First-principles data

Compound, Symmetry, System, Method, Result
2H-CoBaO3, -, "double counting: following, kelvin: 300", "PBEsol+DMFT at 300 K, paramagnetic", "paramagnet's gap by DMFT 0.0 eV; mass enhancement by DMFT 2.7; electronic heat capacity coefficient γ by DMFT, per formula unit 54.7 mJ/(mol K²); paramagnet's largest lasting local moment along one axis by DMFT 0.7 μB; largest instantaneous local moment along one axis by DMFT 1.56 μB"
AgAc2O4, I4/mmm, "double counting: following, kelvin: 600", "PBEsol+DMFT at 600 K, paramagnetic", "paramagnet's gap by DMFT 0.0 eV; mass enhancement by DMFT 1.2; electronic heat capacity coefficient γ by DMFT, per formula unit 2.5 mJ/(mol K²); paramagnet's largest lasting local moment along one axis by DMFT 0.1 μB; largest instantaneous local moment along one axis by DMFT 0.68 μB"
PdFeP, Pnma, "j: 0.41, double counting: fixed, kelvin: 600", "PBEsol+DMFT at 600 K with J = 0.41 eV and a fixed double counting, paramagnetic", "paramagnet's gap by DMFT 0.0 eV; mass enhancement by DMFT 1.5; electronic heat capacity coefficient γ by DMFT, per formula unit 15.3 mJ/(mol K²); paramagnet's largest lasting local moment along one axis by DMFT 0.4 μB; largest instantaneous local moment along one axis by DMFT 1.62 μB"
Cr12LaB6, R-3m, "double counting: fixed, kelvin: 600", "PBEsol+DMFT at 600 K with a fixed double counting, paramagnetic", "paramagnet's gap by DMFT 0.0 eV; mass enhancement by DMFT 1.3; electronic heat capacity coefficient γ by DMFT, per formula unit 42.6 mJ/(mol K²); paramagnet's largest lasting local moment along one axis by DMFT 0.4 μB; largest instantaneous local moment along one axis by DMFT 2.00 μB"
CoV2O4, Fd-3m, "u: 8.0, double counting: fixed, kelvin: 600", "PBEsol+DMFT at 600 K with U = 8 eV and a fixed double counting, paramagnetic", paramagnet's gap by DMFT 0.3 eV; paramagnet's largest lasting local moment along one axis by DMFT 2.8 μB; largest instantaneous local moment along one axis by DMFT 2.80 μB
MnB2O4, P2_1, "u: 5.8, double counting: following, kelvin: 600", "PBEsol+DMFT at 600 K with U = 5.8 eV, paramagnetic", paramagnet's gap by DMFT 5.7 eV; paramagnet's largest lasting local moment along one axis by DMFT 4.9 μB; largest instantaneous local moment along one axis by DMFT 4.88 μB
K4NiP2, R-3m, "double counting: following, kelvin: 1200", "PBEsol+DMFT at 1200 K, paramagnetic", paramagnet's gap by DMFT 0.0 eV; paramagnet's largest lasting local moment along one axis by DMFT 0.9 μB; largest instantaneous local moment along one axis by DMFT 1.12 μB
ZrMnBe, Cmcm, "double counting: fixed, kelvin: 600", "PBEsol+DMFT at 600 K with a fixed double counting, paramagnetic", "paramagnet's gap by DMFT 0.0 eV; mass enhancement by DMFT 1.7; electronic heat capacity coefficient γ by DMFT, per formula unit 14.9 mJ/(mol K²); paramagnet's largest lasting local moment along one axis by DMFT 1.1 μB; largest instantaneous local moment along one axis by DMFT 2.36 μB"
PdLiO2, C2/m, "double counting: following, kelvin: 600", "PBEsol+DMFT at 600 K, paramagnetic", paramagnet's gap by DMFT 0.8 eV; paramagnet's largest lasting local moment along one axis by DMFT 0.8 μB; largest instantaneous local moment along one axis by DMFT 1.20 μB
CrZrB4, P6/mmm, "double counting: fixed, kelvin: 600", "PBEsol+DMFT at 600 K with a fixed double counting, paramagnetic", "paramagnet's gap by DMFT 0.0 eV; mass enhancement by DMFT 2.5; electronic heat capacity coefficient γ by DMFT, per formula unit 23.2 mJ/(mol K²); lasting local moment by DMFT 1.4 μB; instantaneous local moment by DMFT 2.31 μB"
Rh2NiSe4, C2/m, -, "PBEsol+DMFT at 600 K with a fixed double counting, paramagnetic", "paramagnet's gap by DMFT 0.0 eV; mass enhancement by DMFT 1.6; electronic heat capacity coefficient γ by DMFT, per formula unit 16.2 mJ/(mol K²); largest instantaneous local moment along one axis by DMFT 1.20 μB; paramagnet's largest lasting local moment along one axis by DMFT 0.4 μB"
Na2RhO3, C2/m, "u: 8.0, double counting: following, kelvin: 600", "PBEsol+DMFT at 600 K with U = 8 eV, paramagnetic", "paramagnet's gap by DMFT 0.0 eV; mass enhancement by DMFT 2.1; electronic heat capacity coefficient γ by DMFT, per formula unit 34.6 mJ/(mol K²); paramagnet's largest lasting local moment along one axis by DMFT 0.6 μB; largest instantaneous local moment along one axis by DMFT 1.40 μB"